First-principles data

CaIn(100) slab (I4/mmm), 7.3 Å slab / PET-OMat-S (machine-learned potential) / surface energy γ 0.78 J m⁻²
CdZn4S4Te(11-20) slab (R3m), 4.0 Å slab / PET-OMAD-S+D3(BJ) (machine-learned potential) / surface energy γ 0.53 J m⁻²
ordered Ge0.5Si0.5O2(110) slab (C2221), 15.2 Å slab / MACE-MPA-0 (machine-learned potential) / surface energy γ 0.92 J m⁻²
AgCu(001) slab (C2/m), 17.2 Å slab / MACE-MPA-0 (machine-learned potential) / surface energy γ 0.89 J m⁻²
face-centered tetragonal In(100) slab, 3.8 Å slab / r2SCAN meta-GGA / surface energy γ 0.50 J m⁻²; vs measured: In (I4/mmm): mean surface energy = 0.63 J/m² (generally measured just below the melting point)
Ti2WSi6(001) slab (C222), 12.9 Å slab / PET-MAD-S 1.6 (machine-learned potential) / surface energy γ 1.83 J m⁻²
CuRu3(111) slab (Pm-3m), 6.5 Å slab / r2SCAN meta-GGA (remark: doubtful: it includes the strain energy of another functional's geometry) / surface energy γ 1.99 J m⁻²
Sn2Si3C4Ge(11-20) slab (R3m), 5.1 Å slab / DFT (PBEsol) / surface energy γ 1.41 J m⁻²
GeTiO4 (P-421m), (100) surface, 9.1 Å film / MACE-MPA-0 (machine-learned potential) / surface energy γ 0.77 J m⁻²
PtCu5(100) slab (C2/m), 12.9 Å slab / MACE-MPA-0 (machine-learned potential) / surface energy γ 1.26 J m⁻²
LuLa(11-20) slab (P-6m2), 8.9 Å slab / DFT (PBEsol) / surface energy γ 0.98 J m⁻²
MgZn2S2Se(11-20) slab (P3m1), 5.9 Å slab / DFT (PBEsol) / surface energy γ 0.53 J m⁻²
Mo3InTe3(0001) slab (P63/m), 9.1 Å slab / PET-OMAD-S (machine-learned potential) / surface energy γ 0.87 J m⁻²
ordered InP0.5As0.5(110) slab (I-42d), 8.6 Å slab / DFT (PBEsol) (remark: doubtful: it includes the strain energy of another functional's geometry) / surface energy γ 0.59 J m⁻²
vacancy-ordered double perovskite Cs2SnCl6(111) slab (Fm-3m), 17.9 Å slab / DFT (PBEsol) / surface energy γ 0.07 J m⁻²
Si2CGe(11-20) slab (R3m), 8.4 Å slab / PBE+D3(BJ) (remark: doubtful: it includes the strain energy of another functional's geometry) / surface energy γ 0.75 J m⁻²